According to r²SCAN+rVV10, a surface O atom (bonded to 3 Ti, and to Hf of the adsorbate; 0.5 Å below the adsorbate-free surface's top heavy atom) beside the adsorbed product of the step HfCl4 → HfCl3* + Cl* on clean (101)-oriented anatase-type TiO2 surface (adsorption density 0.86 nm⁻²) (remark: the product may have lower forms) has a shortest bond length O-Ti of 1.98 Å, a longest bond length O-Ti of 2.22 Å and a bond length O-Hf (to the adsorbate) of 2.27 Å.